{"formula": "Cu2O", "sg": "Pn-3m", "xc": "PBE", "remark": "doubtful: it includes the strain energy of another functional's geometry", "formation energy [eV/atom]": -0.4, "experiment": "formation enthalpy -168.6 kJ/mol (cubic)"}
{"formula": "monoclinic SnSSe", "sg": "Cm", "xc": "PBE+D3(BJ)", "formation energy [eV/atom]": -0.4}
{"formula": "hexagonal InS", "sg": "P6₃/mmc", "xc": "r²SCAN+D4", "remark": "doubtful: it includes the strain energy of another functional's geometry", "formation energy [eV/atom]": -0.7, "experiment": "InS (Pnnm): formation enthalpy -32 kcal/mol (298 K)"}
{"formula": "Sc2YAlSi4O14", "sg": "C2", "xc": "SevenNet-l3i5+D3(BJ) (machine-learned potential)", "formation energy [eV/atom]": -3.1}
{"formula": "Tl3AsSe3", "sg": "R3m", "xc": "MACE-MPA-0 (machine-learned potential)", "formation energy [eV/atom]": -0.3}
{"formula": "cubic NiRb₂F₆", "sg": "Fm3̄m", "xc": "LDA", "formation energy [eV/atom]": -2.4}
{"formula": "monoclinic ordered Al₀.₈₇₅Ga₀.₁₂₅Te₀.₃₇₅Se₀.₃₇₅S₀.₂₅", "sg": "Pm", "xc": "r2SCAN", "remark": "doubtful: it includes the strain energy of another functional's geometry", "formation energy [eV/atom]": -0.7}
{"formula": "rhombohedral ordered NaTa₀.₅Nb₀.₅O₃", "sg": "R3", "xc": "LDA", "remark": "doubtful: it includes the strain energy of another functional's geometry", "formation energy [eV/atom]": -2.9}
{"formula": "monoclinic InCuSeS", "sg": "Cc", "xc": "PET-OMat-S (machine-learned potential)", "formation energy [eV/atom]": -0.5}
{"formula": "monoclinic PdPtGeSi", "sg": "P2₁/m", "xc": "RPBE", "remark": "doubtful: it includes the strain energy of another functional's geometry", "formation energy [eV/atom]": -0.4}
{"formula": "triclinic Cd₃Br₄Cl₂", "sg": "P1̄", "case": "nanosheet, 1-layer slab", "xc": "rev-vdW-DF2", "formation energy [eV/atom]": -1.1}
{"formula": "TiVSi4", "sg": "F222", "xc": "LDA", "formation energy [eV/atom]": -0.6}